First-principles data

Calculations on the hydrogen–vacancy complex (H_i–v_Ga) in IGZO (InGaZnO4) [#10] (Ga and Zn ordered in rows, charge -1, spin 1/2, about C1 symmetry, nucleus: In with 6 O at 2.12 to 2.26 Å, 4.76 Å from the atom with the most spin) with HSE06 (remark: this charge is never the stable one) yield a NQCC of ¹¹⁵In of 185 MHz, an asymmetry parameter η of 0.55 and a Voronoi spin population of the atom of 0.000 electrons.
Calculations on the Σ53 (6-41)[11-2] symmetric tilt grain boundary in fcc Al with r2SCAN + Landauer transport (remark: this method missed its lab check) yield a RA product of 0.386 fΩ m², a mean electron reflection probability of 34.9 % and a conductance per area from the Landauer formula of 0.9050 ×10¹⁵ S/m².
With harmonic transition-state theory on r2SCAN+rVV10//rev-vdW-DF2, we obtain for the reaction SiH3N(CH3)2* → N(CH3)2* + SiH3* on Si-terminated NiSi2(111) (remark: the same calculation in rev-vdW-DF2 missed its lab check on barriers; only an estimate, as no saddle converged) a log10 of the forward rate coefficient in s⁻¹ at 200 °C of 8.9, a log10 of the forward rate coefficient in s⁻¹ at 300 °C of 9.5, a log10 of the forward rate coefficient in s⁻¹ at 400 °C of 10.0, a log10 of the reverse reaction rate per site in s⁻¹ at unit coverages and 300 °C of 2.6 and a log10 of the probability of reaction per surface impingement from the gas at 300 °C of -0.3.
With r2SCAN+rVV10, we obtain for HfCl4 adsorbed on hydroxylated wurtzite ZnO(0001), with 5.6 bridging OH per nm² (1.08 nm² cell) (remark: not checked against measurements; includes a rearrangement of the surface; the polar slab has an unscreened field) an E_ads of the molecule (negative = bound) of -3.83 eV.
With ωB97X-D3(BJ) (ωB97X-V for some structures), we obtain for the gas-phase protolysis Ni(acac)2 + HCl → Ni(acac)Cl + Hacac (Hacac: acetylacetone (enol), acac: acetylacetonate) (remark: a ground state's spin is unsure) a Δ‡S at 298 K and 1 bar (triplet path, vs. separated reactants) of -142.5 J/(mol K) and a ZPE correction to ΔH‡ (triplet surface, relative to separated reactants) of -1.5 kJ/mol.
Calculations on carbon at the oxygen position (C_O) in hafnium oxide (HfO2) [#29] (charge +1, spin 1/2, on the O site with 4 Hf at a mean 2.18 Å, about C1 symmetry, nucleus: C with 1 O at 1.44 Å and 4 Hf at 2.22 to 2.51 Å, part of the defect and with the most spin) with r2SCAN on HSE06 geometries (remark: the electron may be partly the host's own) yield a Voronoi spin population of the atom of 0.641 electrons.
With HSE06 on r2SCAN geometries, we obtain for a Zn atom (neighbours O at 1.95, 1.99 and 2.05 Å; H at 1.64 Å; nearest metal In at 2.87 Å; 1.64 Å from the defect) at interstitial H (charge -1; as H on metal; nearest metals Zn at 1.6 Å, In at 2.1 Å, In at 2.3 Å, Zn at 2.6 Å and Zn at 3.1 Å) in amorphous oxide of In and Zn in the atomic ratio 1:1 (remark: such values missed their lab check; a learned potential made the glass; usually not the lowest form at this charge; includes a lasting rearrangement of the glass) a ⁶⁷Zn quadrupole coupling constant (C_Q) of 18.2 MHz and an electric field gradient asymmetry parameter of 0.76.
With scalar-relativistic r2SCAN, we obtain for the tantalum–thallium neutral-atom pair in isolation (for the lowest-energy unrestricted determinant found) a N↑ − N↓ at 1.2 Å separation of 4, a N↑ − N↓ at 1.3 Å separation of 4, a N↑ − N↓ at 1.4 Å separation of 4, a N↑ − N↓ at 1.5 Å separation of 4, a N↑ − N↓ at 1.6 Å separation of 4 and a N↑ − N↓ at 1.8 Å separation of 4.